First-principles data

Compound  System  Theory  Remark  Result
Ga substituting for one Ta atom in the first layer of the Ta(110) surface  -  rev-vdW-DF2  this method missed its lab check on pure metals  substitution energy E_sub with GaH₃ gas minus 3/2 H₂ as the Ga reservoir and solid Ta as the Ta reservoir -2.43 eV; impurity segregation energy, E(this site) − E(same site type 4.6 Å deep) -0.69 eV
substitutional Ti at the Ni site 3.3 Å below the Ni/Si-terminated NiSi(010) surface  b < a < c setting  rev-vdW-DF2  this method missed its lab check on pure metals  E_sub (Ti from Ti(s), Ni to FM Ni(s)) 1.23 eV; impurity segregation energy, E(this site) − E(same site type 5.0 Å deep) -0.12 eV
Ir(111) slab with a single C-for-Ir substitution at 4.4 Å depth  optimized geometry has C off its nominal site  r2SCAN+rVV10 on rescaled rev-vdW-DF2 geometries  the same calculation in rev-vdW-DF2 missed its lab check on pure metals  ΔE for host + CH₄(g) → host with C in place of one Ir + 2 H₂(g) + Ir(s) 4.82 eV
substitutional Pd at the Ti site 1.0 Å below the Si-terminated C54-TiSi₂(111) surface  crystal axes a, b, c in order of increasing length  BEEF-vdW on rescaled rev-vdW-DF2 geometries  the same calculation in rev-vdW-DF2 missed its lab check on pure metals; the clean surface is partly reconstructed  energy to replace one titanium atom with palladium using the elemental solids as reservoirs 0.63 eV; impurity segregation energy, E(this site) − E(same site type 4.7 Å deep) -1.07 eV
Al₃Sc(111) slab with one W atom substituted at the Sc site 2.6 Å below its Al/Sc-terminated surface  -  r2SCAN+rVV10 on rescaled rev-vdW-DF2 geometries  the same calculation in rev-vdW-DF2 missed its lab check on pure metals  energy to replace one scandium atom with tungsten using the elemental solids as reservoirs 1.63 eV; impurity segregation energy, E(this site) − E(same site type 4.9 Å deep) -0.43 eV
Ag in place of one Si atom 4.2 Å below the Si-terminated TaSi2(10-12) surface  -  rev-vdW-DF2  this method missed its lab check on pure metals  energy to replace one silicon atom with silver using the elemental solids as reservoirs 2.27 eV
single Cl-for-Si substitution in the surface plane of Ti₅Si₃(0001) with mixed Si/Ti termination  -  rev-vdW-DF2  this method missed its lab check on pure metals; metastable, as the impurity lies lower away from the site  substitutional formation energy E_f (μ_Cl from gaseous HCl minus 1/2 H₂, μ_Si from bulk solid Si) -0.61 eV; impurity segregation energy, E(this site) − E(same site type 5.1 Å deep) -2.61 eV
NiAl(110) slab with one Ti atom substituted at the Ni site 2.1 Å below its Al/Ni-terminated surface  -  rev-vdW-DF2  this method missed its lab check on pure metals  E_sub (Ti from Ti(s), Ni to FM Ni(s)) 1.38 eV; impurity segregation energy, E(this site) − E(same site type 4.2 Å deep) -0.24 eV
Mo(100) slab with a single Pt-for-Mo substitution at 1.4 Å depth  -  r2SCAN+rVV10 on rescaled rev-vdW-DF2 geometries  the same calculation in rev-vdW-DF2 missed its lab check on pure metals  energy to replace one molybdenum atom with platinum using the elemental solids as reservoirs 0.10 eV; impurity segregation energy, E(this site) − E(same site type 4.6 Å deep) -0.07 eV
substitutional Cu on the Ru site in amorphous Ru₅₀Ti₅₀  average over sites  RPBE on r2SCAN geometries  not checked against measurements; a learned potential made the glass  substitutional formation energy referenced to bulk Cu and bulk Ru 0.44 eV
Sb substituting for one Co atom 4.0 Å beneath the (0001) surface of ferromagnetic Co  -  rev-vdW-DF2  this method missed its lab check on pure metals  substitutional formation energy E_f (μ_Sb from gaseous SbH₃ minus 3/2 H₂, μ_Co from ferromagnetic solid Co) -0.64 eV
substitutional oxygen impurity on a host site 3.9 Å below the stepped (101̄5) face of ruthenium  optimized geometry has O off its nominal site  r2SCAN+rVV10 on rescaled rev-vdW-DF2 geometries  the same calculation in rev-vdW-DF2 missed its lab check on pure metals  substitution energy of O for Ru (O referenced to gas-phase H₂O minus H₂, Ru to solid Ru) 3.70 eV
substitutional Ru at the Ir site 0.6 Å below the Si-terminated IrSi(011) surface  b < a < c setting  BEEF-vdW on rescaled rev-vdW-DF2 geometries  the same calculation in rev-vdW-DF2 missed its lab check on pure metals  energy to replace one iridium atom with ruthenium using the elemental solids as reservoirs 0.52 eV; impurity segregation energy, E(this site) − E(same site type 3.5 Å deep) 0.21 eV
Al(111) slab with a single Mg-for-Al substitution at 2.4 Å depth  -  BEEF-vdW on rescaled rev-vdW-DF2 geometries  the same calculation in rev-vdW-DF2 missed its lab check on pure metals  energy to replace one aluminum atom with magnesium using the elemental solids as reservoirs 0.17 eV; impurity segregation energy, E(this site) − E(same site type 4.7 Å deep) 0.02 eV
W(100) slab with a single N-for-W substitution at 4.6 Å depth  optimized geometry has N off its nominal site  RPBE on rescaled rev-vdW-DF2 geometries  the same calculation in rev-vdW-DF2 missed its lab check on pure metals  substitution energy E_sub with NH₃ gas minus 3/2 H₂ as the N reservoir and solid W as the W reservoir 3.29 eV
N in place of one Si atom in the top plane of the Mo/Si-terminated tetragonal MoSi2(110) surface  optimized geometry has N off its nominal site  r2SCAN+rVV10 on rescaled rev-vdW-DF2 geometries  the same calculation in rev-vdW-DF2 missed its lab check on pure metals  substitution energy E_sub with NH₃ gas minus 3/2 H₂ as the N reservoir and solid Si as the Si reservoir 1.66 eV; impurity segregation energy, E(this site) − E(same site type 4.5 Å deep) -2.56 eV
CoSi₂(110) slab with one Cl atom substituted at the Si site 1.9 Å below its Co/Si-terminated surface  -  BEEF-vdW on rescaled rev-vdW-DF2 geometries  the same calculation in rev-vdW-DF2 missed its lab check on pure metals  substitutional formation energy E_f (μ_Cl from gaseous HCl minus 1/2 H₂, μ_Si from bulk solid Si) 3.63 eV; impurity segregation energy, E(this site) − E(same site type 3.8 Å deep) 0.30 eV
S in place of one Cu atom 2.1 Å below the Cu(111) surface  -  BEEF-vdW on rescaled rev-vdW-DF2 geometries  the same calculation in rev-vdW-DF2 missed its lab check on pure metals  substitution energy of S for Cu (S referenced to gas-phase H₂S minus H₂, Cu to solid Cu) 0.67 eV; impurity segregation energy, E(this site) − E(same site type 4.1 Å deep) -0.08 eV
Sn in place of one Si atom 4.2 Å below the Si-terminated MnP-type RhSi(011) surface  axes b < a < c  rev-vdW-DF2  this method missed its lab check on pure metals  energy change on replacing one silicon atom with tin (source: solid α-tin, sink: solid silicon) 1.53 eV
Sn in place of one Ta atom 4.0 Å below the Al-terminated Al3Ta(110) surface  Sn relaxes off the site  r2SCAN+rVV10 on rescaled rev-vdW-DF2 geometries  the same calculation in rev-vdW-DF2 missed its lab check on pure metals  energy change on replacing one tantalum atom with tin (source: solid α-tin, sink: solid tantalum) 3.22 eV
substitutional Pd on the Ta site in amorphous Ru₅₀Ta₅₀  average over sites  PBEsol on r2SCAN geometries  not checked against measurements; a learned potential made the glass; only 2 sites gave a value  substitutional formation energy referenced to bulk Pd and bulk Ta 0.18 eV
F in place of one Sc atom in the top plane of the Sc-terminated ScSi(010) surface  axes c < a < b, F relaxes off the site  r2SCAN+rVV10 on rescaled rev-vdW-DF2 geometries  the same calculation in rev-vdW-DF2 missed its lab check on pure metals; run without spin, though it may be magnetic; metastable, as the impurity lies over 1 eV lower away from the site  substitutional formation energy E_f (μ_F from gaseous HF minus 1/2 H₂, μ_Sc from bulk solid Sc) 2.52 eV; impurity segregation energy, E(this site) − E(same site type 4.8 Å deep) 0.17 eV
Mo in place of one Al atom 5.8 Å below the Al-terminated RuAl(100) surface  -  rev-vdW-DF2  this method missed its lab check on pure metals  energy to replace one aluminum atom with molybdenum using the elemental solids as reservoirs 0.61 eV
gallium substituting for a single silicon atom 3.1 Å beneath the nickel-terminated (100) surface of delta-Ni₂Si  b < a < c setting  r2SCAN+rVV10 on rescaled rev-vdW-DF2 geometries  the same calculation in rev-vdW-DF2 missed its lab check on pure metals; the clean slab may be magnetic  substitution energy E_sub with GaH₃ gas minus 3/2 H₂ as the Ga reservoir and solid Si as the Si reservoir -0.86 eV
Pt-substituted ZrSi₂(021) (Si-terminated, one Si → Pt, site depth 5.6 Å)  axes c < a < b  r2SCAN+rVV10 on rescaled rev-vdW-DF2 geometries  the same calculation in rev-vdW-DF2 missed its lab check on pure metals  energy to replace one silicon atom with platinum using the elemental solids as reservoirs 0.35 eV
O substituting for one Rh atom in the first layer of the Rh(111) surface  optimized geometry has O off its nominal site  BEEF-vdW on rescaled rev-vdW-DF2 geometries  the same calculation in rev-vdW-DF2 missed its lab check on pure metals  substitution energy of O for Rh (O referenced to gas-phase H₂O minus H₂, Rh to solid Rh) 1.67 eV; impurity segregation energy, E(this site) − E(same site type 4.3 Å deep) -2.01 eV
IrAl(110) slab with one Ag atom substituted at the Ir site 0.3 Å below its Al/Ir-terminated surface  -  rev-vdW-DF2  this method missed its lab check on pure metals  energy to replace one iridium atom with silver using the elemental solids as reservoirs 0.66 eV; impurity segregation energy, E(this site) − E(same site type 4.4 Å deep) -1.50 eV
Ru on Ta's site in amorphous Ta2N  mean over sites  RPBE on r2SCAN geometries  not checked against measurements; a learned potential made the glass  substitutional formation energy referenced to bulk Ru and bulk Ta 1.00 eV
Mg in place of one Ti atom 4.5 Å below the Ti(0001) surface  -  BEEF-vdW on rescaled rev-vdW-DF2 geometries  the same calculation in rev-vdW-DF2 missed its lab check on pure metals; magnetic, but relaxed without spin  energy to replace one titanium atom with magnesium using the elemental solids as reservoirs 0.43 eV
Ru/Si-terminated RuSi(110) (CsCl structure) with one Si atom at a depth of 4.2 Å replaced by Br  -  rev-vdW-DF2  this method missed its lab check on pure metals  substitutional formation energy E_f (μ_Br from gaseous HBr minus 1/2 H₂, μ_Si from bulk solid Si) 4.72 eV
Cu on Ru's site in amorphous Ru80P20  mean over sites  RPBE on r2SCAN geometries  not checked against measurements; a learned potential made the glass  substitutional formation energy referenced to bulk Cu and bulk Ru 0.30 eV
CoAl(110) slab with one Mo atom substituted at the Co site 0.2 Å below its Al/Co-terminated surface  -  BEEF-vdW on rescaled rev-vdW-DF2 geometries  the same calculation in rev-vdW-DF2 missed its lab check on pure metals  E_sub (Mo from Mo(s), Co to FM Co(s)) 1.56 eV; impurity segregation energy, E(this site) − E(same site type 4.1 Å deep) -0.71 eV